DFT results

Compound & Space group & Case & Method & Result \\
\hline
TiPt6Pd & P4/mmm, #123 & +2% biaxial strain in the (001) plane, other dimensions held & MACE-MPA-0 (machine-learned potential) & lowest ω_opt(Γ) (< 0 if imaginary) 74.21 cm⁻¹ \\
Rb2NaP & P63/mmc & -0.75% biaxial strain in the (0001) plane & HSE & lowest ω_opt(Γ) (< 0 if imaginary) 47.59 cm⁻¹ \\
W3MoS2Se6 & P3m1, #156 & +1.5% biaxial strain in the (0001) plane, other dimensions held & r²SCAN+D3(BJ) & lowest ω_opt(Γ) (< 0 if imaginary) 15.59 cm⁻¹ \\
GeF4 & I-43m & - & vdW-DF3-opt1 & lowest ω_opt(Γ) (< 0 if imaginary) 134.9 cm⁻¹ \\
B2 NiMn & Pm-3m & +4.5% uniaxial strain along [111], other dimensions held & HISS & lowest ω_opt(Γ) (< 0 if imaginary) 214.9 cm⁻¹ \\
LaPtZn2 & R3m, #160 & - & GGA-PBEsol & lowest ω_opt(Γ) (< 0 if imaginary) 65.81 cm⁻¹; ρ_ph(300 K) in the ab plane 30.46 uOhm cm; phonon contribution to the c-axis resistivity at 300 K 88.70 uOhm cm; electron-phonon coupling parameter 0.715; mean free path of electrons at 300 K 3.695 nm \\
LiHgBr3 & C2/m & +0.5% biaxial strain in the (001) plane & r²SCAN+D3(BJ) & lowest ω_opt(Γ) (< 0 if imaginary) 11.60 cm⁻¹ \\
BaNi2P2 & I4/mmm, #139 & at 3 GPa & optPBE-vdW & lowest ω_opt(Γ) (< 0 if imaginary) 102.0 cm⁻¹ \\
NaBe4As3 & R-3m, #166 & - & GGA-PBEsol & lowest ω_opt(Γ) (< 0 if imaginary) 59.95 cm⁻¹; average κ_L at 300 K 6.443 W m⁻¹ K⁻¹; κ_L (⊥ c, 300 K) 8.576 W m⁻¹ K⁻¹; c-axis lattice thermal conductivity at 300 K 2.176 W m⁻¹ K⁻¹; isotopically pure lattice thermal conductivity κ_pure at 300 K, averaged over x, y and z 6.443 W m⁻¹ K⁻¹ \\
KRbMg3GeP4 & P2, #3 & -1.2% uniaxial strain along [001] & GGA-PBEsol & lowest ω_opt(Γ) (< 0 if imaginary) 56.70 cm⁻¹ \\
InGa3Te2Se2 & R3m, #160 & +1% biaxial strain in the (0001) plane & HSE06+D3(BJ) & lowest ω_opt(Γ) (< 0 if imaginary) 24.19 cm⁻¹ \\
1T-PtTe2 & - & - & r²SCAN & lowest ω_opt(Γ) (< 0 if imaginary) 110.9 cm⁻¹ \\
Na2HfCl4Br2 & I4/m, #87 & - & GGA-PBEsol & lowest ω_opt(Γ) (< 0 if imaginary) -47.70 cm⁻¹; average ε_∞ 3.126; polarization-averaged long-wavelength refractive index 1.768; refractive index difference n_e − n_o 0.077 \\
TiW2C2 & Immm, #71 & - & PET-OMAD-S (machine-learned potential) & lowest ω_opt(Γ) (< 0 if imaginary) 135.8 cm⁻¹ \\
CsClF6 & R-3, #148 & - & DFT-LDA & lowest ω_opt(Γ) (< 0 if imaginary) 91.28 cm⁻¹ \\
Cd2Hg3Te5 & R3m, #160 & - & GGA-PBEsol & lowest ω_opt(Γ) (< 0 if imaginary) 16.64 cm⁻¹ \\